Formula, Symmetry, Theory, B_0 [GPa]
Mg24Zn4Ni3GeO32, I4/mmm, r²SCAN+U, 171
Sc₅Ge₂Te₂, "Cmce, no. 64", PBEsol, 79
KYHgSe3, Cmcm, r²SCAN+rVV10, 29
Ni47RhGe16, I4/mmm, r2SCAN, 215